crystal  symmetry  case  functional  remark  average lattice thermal conductivity at 300 K (BTE, r2SCAN+U) with the atomic mass of one element changed [W/(m K)]  largest eigenvalue of the κ$_{l}$ tensor at 300 K (Peierls–Boltzmann equation, r2SCAN+U, mass of one species rescaled) [W/(m K)]  lattice thermal conductivity along the least conductive direction at 300 K (BTE, r2SCAN+U, atomic mass of one element modified) [W/(m K)]  ratio of highest to lowest directional lattice thermal conductivity at 300 K from the Boltzmann transport equation with r2SCAN+U and a modified atomic mass for one element  directionally averaged lattice thermal conductivity of the isotopically pure crystal at 300 K from the Boltzmann transport equation using r²SCAN+U, with an altered atomic mass for one element [W/(m K)]  r²SCAN+U phonon BTE thermal conductivity in the a direction at 300 K with a modified mass for one atomic species [W/(m K)]
NiGeTeO6  P312  temperature: 300, mass of: Ge, mass: 47.9  Boltzmann equation in r²SCAN+U, with Ge's mass set to 47.9  without scattering by spins  13.54  15.10  10.41  1.45  13.85  15.10
SrV2O5  Pmmn  temperature: 300, mass of: Sr, mass: 24.3  Boltzmann equation in r²SCAN+U, with Sr's mass set to 24.3  without scattering by spins  8.82  12.82  4.87  2.64  8.84  12.82
tetragonal spinel CuCr$_{2}$O$_{4}$  -  temperature: 300, mass of: Cu, mass: 16.0  Boltzmann equation in r²SCAN+U, with Cu's mass set to 16  without scattering by spins  11.23  11.79  10.11  1.17  11.27  11.79
CoGa2O4  Fd-3m  temperature: 300, mass of: Ga, mass: 52.0  Boltzmann equation in r²SCAN+U, with Ga's mass set to 52  without scattering by spins  24.68  24.68  24.68  1.00  24.79  24.68
GdCuO$_{2}$  No. 166  temperature: 300, mass of: Gd, mass: 55.8  Boltzmann equation in r²SCAN+U, with Gd's mass set to 55.8  without scattering by spins  19.31  22.87  17.53  1.30  19.83  17.53
Bi$_{2}$NiO$_{6}$  No. 136  temperature: 300, mass of: O, mass: 64.0  Boltzmann equation in r²SCAN+U, with O's mass set to 64  without scattering by spins  6.45  7.55  5.89  1.28  6.47  5.89
HfWO$_{4}$  No. 141  temperature: 300, grain: 20, mass of: Hf, mass: 91.2  Boltzmann equation in r²SCAN+U, with Hf's mass set to 91.2  without scattering by spins  15.12  15.30  15.02  1.02  15.15  15.02
delafossite CuCrO$_{2}$  -  temperature: 300, grain: 20, mass of: Cr, mass: 69.7  Boltzmann equation in r²SCAN+U, with Cr's mass set to 69.7  without scattering by spins  65.26  73.30  61.24  1.20  67.16  61.24